Calculated properties

crystal  space group  case  theory  remark  result
O vacancy with added H near the amorphous HfO₂/amorphous In₃GaZn₂O₈ interface  -  at a depth of 5.1 Å in amorphous HfO₂ from interface 1  r2SCAN  one site in one model; the defect moves or rebonds away from this site; a lower structure may be missing; the passivant doesn't stay bonded at the defect; not checked against measurements  E_reaction (passivation, H₂ reservoir) at EF = E_midgap of amorphous In₃GaZn₂O₈, negative for exothermic -0.99 eV
Nb  Im-3m  jump of one solute Cr atom into a neighboring Nb vacancy, 2.86 Å jump with fractional vector 0.5, 0.5, 0.5  RPBE  not checked against measurements  migration barrier 0.81 eV
CH₃C(CH₂)CH₃* → CH₃C(CH₂)CH₂* + H* on the N-terminated ε-TaN(10-11) surface  -  -  harmonic transition-state theory on rev-vdW-DF2  this method missed its lab check on barriers  lg(k_fwd/s⁻¹) at 200 °C 7.7; lg(k_fwd/s⁻¹) at 300 °C 8.6; lg(k_fwd/s⁻¹) at 400 °C 9.3; log10 of the reverse rate constant in s⁻¹ at 300 °C, per site at unit coverages 2.7; common logarithm of the reaction probability per molecule striking the surface from the gas at 300 °C 0.0
AbA-BcB-AbA-BcB-stacked 4-layer WS₂  -  anions in capital letters, lowest plane first, electric field D/ε0 applied along the stacking axis, positive bottom to top, atoms not allowed to move  LDA  not checked against measurements  out-of-plane electronic polarizability per unit area divided by ε_0 (slope of potential step vs. field) 20.67 Å
iridium  Fm-3m  substitutional Fe on the Ir site at the 1/2⟨110⟩ 60° dislocation, b = 1/2⟨110⟩, line direction ⟨110⟩, slip plane (111), defect spacing of 8.1 Å along the line  PBEsol  the same calculation in r2SCAN missed its lab check in other metals  defect–dislocation binding energy, positive for attraction 0.43 eV
LuMo₆Se₈ Chevrel phase  -  geometry optimized at the r²SCAN level  r²SCAN with spin–orbit coupling + Boltzmann transport with a constant mean free path  the same calculation in r2SCAN missed its lab check; the mean Hall coefficient's sign depends on the scattering that is assumed; so anisotropic that a polycrystal's value can lie far from the mean  ordinary RH (B ∥ a, B → 0, 295 K) 9.61 ×10⁻¹⁰ m³/C; initial slope dρ_H/dB of the ordinary Hall resistivity at 295 K for B ∥ c (negative if electron-like) -20.4 ×10⁻¹⁰ m³/C; orientationally averaged weak-field ordinary Hall coefficient at 295 K -0.386 ×10⁻¹⁰ m³/C
amorphous SiO₂ with 4.1×10¹⁴ OH/cm²  -  reaction O-[C4H12NSi]* + Ru(dmpd)2 → O-Ru(dmpd)* + [C4H12NSi]dmpd (Ru(dmpd)2 = bis(2,4-dimethylpentadienyl)ruthenium) at a full inhibitor layer of bis(dimethylamino)dimethylsilane (bound by SiMe2(NMe2)2 + H* → SiC4H12N* + C2H7N; 2.1 per nm²), less one molecule per cell,, lateral cell area 1.45 nm², under 10 Pa of gas  transition-state theory on optB88-vdW//r²SCAN+rVV10  not checked against measurements; from a constrained structure, not a true saddle; one patch of a glass that a learned potential made; the reference layer relaxed to a lower form; the slab has a lower form; with estimated vibrations  log10 of the forward rate constant from the adsorbed state (s⁻¹) at 250 °C -30.1
wurtzite aluminum nitride  -  interstitial platinum atom (Ptᵢ), chemical potentials referenced to the elemental phases  HSE06  a lower state may be missing; not converged with the cell's size; a hybrid suits this metal reservoir poorly; not checked against measurements  defect formation energy at the valence band maximum (q = -2) 17.75 eV
CH₃C(CH₂)N adsorbate on W(110)  -  -  rev-vdW-DF2  -  q_ads (Bader) -1.28 e; adsorption-induced work function change at a coverage of one adsorbate per 1.14 nm² -0.54 eV; ω_max of the adsorbate (harmonic) 3027 cm-1
cobalt disilicide  Fm-3m  interstitial copper atom (Cuᵢ)  RPBE on r²SCAN geometries  not checked against measurements; a lower, disordered structure isn't counted; it pushes an atom of Co off its site  impurity formation energy of Cu with μ_Cu = E_bulk(Cu) 0.73 eV
a free-standing (100) film of 6 cation layers cut from polar orthorhombic (Pca21) Hf0.5Zr0.5O2  -  polar axis c, Hf and Zr in alternate planes, 1×2 cell, bare  r²SCAN on r²SCAN+rVV10 geometries  not checked against measurements  surface energy per unit area (mean of both faces) 1.60 J m-2; energy difference E − Em (m: bulk monoclinic P21/c phase) 479.6 meV per cation; relative energy of the parent bulk polymorph, referenced to bulk monoclinic P21/c 54.6 meV per cation; difference in vacuum energy level, positively poled face minus negatively poled face -0.19 eV
monoclinic hafnium oxide  -  interstitial nitrogen atom (Nᵢ), total spin moment of 1 μB in the -2 charge state and 0 μB in the -3 charge state  r2SCAN  one charge is never the lowest (negative U); the same atoms are lower as another defect; the carrier changes its orbital on the way; the host also self-traps holes; such barriers missed their lab check, and real ones can be far lower  nonradiative hole capture barrier in the Marcus approximation, charge state -3 before capture 0.07 eV
reaction Ir(C2H4)2(Cp)* + H* → Ir(C2H4)2* + CpH* on Al/Ir-terminated IrAl(110)  -  -  rev-vdW-DF2  DFT didn't follow the whole path  TS Ir···C distance (bond cleavage) 2.12 Å; transition-state C–H distance for the bond being formed 2.31 Å; magnitude of the imaginary frequency at the transition state in the rigid-slab approximation 122 cm-1; q_Bader(ads) at the TS -0.50 e; ZPE difference between transition state and initial state 0.05 eV
an extra Mo atom in amorphous Ru70Ta30  -  relaxed from the largest voids, mean over sites  RPBE on r²SCAN geometries  not checked against measurements; a learned potential made the glass; a lower path may be missing  transition-state solution energy for the easiest hop, relative to bulk molybdenum 2.07 eV
indium zinc oxide (amorphous, 1 In per 1 Zn)  -  O atom (bonded to 1 In and 3 Zn at 1.97 to 2.11 Å), no defects, quench #2  LAK on r²SCAN geometries  such values missed their lab check; a learned potential made the glass  nuclear quadrupole coupling constant C_Q of ¹⁷O -3.97 MHz
Mn substituting for Sc at the Σ5 (310)[001] symmetric tilt grain boundary in L12 Al₃Sc  -  number of solute atoms per unit GB area = 1.89 nm⁻²  r²SCAN + Landauer transport  this method missed its lab check on pure metals' clean boundaries; what a magnetic solute adds depends strongly on the functional; may not be converged  spin-up specific resistance 4.72 fΩ m²; RA_↓ 3.87 fΩ m²
indium zinc oxide (amorphous, 1 In per 2 Zn)  -  O atom (bonded to 1 In and 3 Zn; 3.38 Å from the defect) at an O vacancy (charge +2; the missing O was bonded to 3 In and 1 Zn; nearest metals In at 2.3 Å, Zn at 2.5 Å, In at 2.7 Å, In at 3.2 Å and In at 3.3 Å)  LAK on r²SCAN geometries  such values missed their lab check; a learned potential made the glass  nuclear quadrupole coupling constant C_Q of ¹⁷O -1.66 MHz
pseudomorphic cobalt on molybdenum (110)  -  -  RPBE  the same calculation in r2SCAN+rVV10 missed its lab check on wetting  incremental formation energy per atom of layer 1 vs. unstrained bulk metal (negative values indicate wetting) 0.02 eV; formation energy per atom of monolayer 2 relative to the unstrained bulk metal 0.24 eV; formation energy per atom of monolayer 3 relative to the unstrained bulk metal 0.27 eV; Δγ for the first monolayer, bulk-metal reference 0.05 J m-2; first-layer binding energy per atom with respect to isolated gas-phase atoms (positive if bound) 4.33 eV
MoF₆* + B* → MoF₅* + BF* over Mo(110) at an B precoverage of 23.2 per nm²  -  lateral cell area: 1.12 nm²  rev-vdW-DF2  this method missed its lab check on clean surfaces' barriers; only an estimate, as no saddle converged; it binds differently on the clean surface; the top lies below the separated reactants or products  change in transition-state energy from the clean surface, with both energies relative to the gas 0.27 eV
sinoite (disilicon dinitride oxide)  -  fluorine at the nitrogen position (F(N))  G0W0@r²SCAN + r²SCAN relaxation energies  a charge may not be stable; the host's gap may be too narrow; the carriers probably lie mostly on the host's atoms; not converged with the cell's size; not checked against measurements  charge-state transition level (0/−) referenced to the VBM 5.24 eV; charge-state transition level (−/2−) referenced to the VBM 5.19 eV
gas-phase reaction [GaH2(OH)]2 → 2 GaH2(OH)  -  -  a collision-limit estimate on ωB97M-V//PBE0-D3(BJ)  not checked against measurements  upper-limit estimate of log10(k∞ / s⁻¹) at T = 200 °C -0.6; upper-limit estimate of log10(k∞ / s⁻¹) at T = 300 °C 2.8; upper-limit estimate of log10(k∞ / s⁻¹) at T = 400 °C 5.1
SiHCl₂(a) → SiCl₂(a) + H(a) on the Cu(111) facet  -  -  RPBE//rev-vdW-DF2  -  transition-state energy relative to the adsorbed reactant 0.26 eV
gas-phase dissociative ionization e⁻ + RuCpMe(CO)2 → RuCp(CO)2 + CH3⁺ + 2 e⁻  -  -  PBE0-D3(BJ)//ωB97X-D3(BJ)  not checked against measurements  thermochemical threshold Eth(0 K) 12.26 eV
amorphous In-Zn oxide (In:Zn = 5:1)  -  O atom (bonded to 3 In and 1 Zn; 3.67 Å from the defect) at an O vacancy (charge +2; the missing O was bonded to 4 In and 1 Zn; nearest metals Zn at 2.2 Å, In at 2.5 Å, In at 2.6 Å, In at 2.7 Å and In at 2.8 Å)  r2SCAN  such values missed their lab check; a learned potential made the glass  nuclear quadrupole coupling constant C_Q of ¹⁷O -3.04 MHz; quadrupolar asymmetry parameter ηQ 0.60
the reaction CH2CHC(O)CHCHC* → CH2CHC(O)CHCC* + H* on Rh(211)  -  -  r²SCAN+rVV10//rev-vdW-DF2  not checked against measurements; the slab's lower magnetic state isn't used  energy change of the surface reaction, each species adsorbed on its own -0.03 eV
isolated neutral Be–K diatomic system  -  ΔE = E_pair − ΣE_atom, lowest electronic state identified  scalar-relativistic MP2  not checked against measurements  pair interaction energy at an interatomic distance of 0.07 Å 9811.5 eV; pair interaction energy at an interatomic distance of 0.1 Å 5828.6 eV; pair interaction energy at an interatomic distance of 0.125 Å 4113.9 eV; pair interaction energy at an interatomic distance of 0.15 Å 3060.3 eV; pair interaction energy at an interatomic distance of 0.2 Å 1873.2 eV; pair interaction energy at an interatomic distance of 0.25 Å 1229.8 eV
gallium zinc oxide (amorphous, 1 Ga per 1 Zn)  -  O atom (bonded to 2 Ga and 1 Zn; 3.00 Å from the defect) at an O vacancy (charge 0; the missing O was bonded to 1 Ga and 3 Zn; nearest metals Zn at 1.5 Å, Ga at 1.7 Å, Zn at 1.8 Å, Zn at 2.5 Å and Ga at 3.3 Å)  r2SCAN  such values missed their lab check; a learned potential made the glass  nuclear quadrupole coupling constant C_Q of ¹⁷O 4.65 MHz; quadrupolar asymmetry parameter ηQ 0.74
gaseous ScBr2(NH2)⁻  -  doublet, anion of: amidodibromoscandium  ωB97X-D3(BJ)  -  scandium–bromine distance (centre to ligand) 2.571 Å; interatomic distance d(Sc-N) 2.044 Å; Br–Sc–Br angle 127 °; ∠Br–Sc–N 116 °
electron-impact ion-pair formation from gas-phase As(SH) giving As⁺ + SH⁻  -  -  ωB97M-V//ωB97X-D3(BJ)  not checked against measurements; an atom's spin-orbit lowering may be too small  thermochemical threshold Eth(0 K) 9.85 eV
Au substitutional at the Se site of freestanding single-layer 2H-WSe₂  -  -  rev-vdW-DF2  such values missed their lab check  charge-state transition level (+/0) referenced to the VBM 0.55 eV; charge-state transition level (+/0) under the CBM 1.05 eV; (+1/0) charge transition level relative to the vacuum level -4.77 eV; charge-state transition level (0/−) referenced to the VBM 1.50 eV; charge-state transition level (0/−) under the CBM 0.10 eV; (0/-1) charge transition level relative to the vacuum level -3.81 eV
OH adsorbed on a free monolayer of MoS2, with one top S in 16 missing  -  coverage 0.72 per nm², intact  r²SCAN+rVV10  -  energy cost of deforming the surface to its adsorbed geometry 0.17 eV; adsorbate strain energy (distortion/interaction analysis) 0.01 eV; interaction energy between the deformed adsorbate and the deformed surface -4.04 eV; nonlocal dispersion contribution to the adsorption energy -0.16 eV; adsorption ΔZPE 0.15 eV; ω_max of the adsorbate (harmonic) 3655 cm-1
IGZO  P2/m  zirconium at the gallium position (Zr(Ga)), cation-ordered cell, minimum-energy defect configuration for every charge state  r2SCAN  not checked against measurements  minimum principal component of the elastic dipole tensor, charge state +1, Fermi level at the valence band maximum (positive for expansion) 8.9 eV; median eigenvalue of Pij for q = +1 and EF = Ev (positive = lattice expansion) 9.0 eV; maximum eigenvalue of the elastic dipole tensor Pij for q = +1 and EF = E_VBM (positive = expansive) 17.6 eV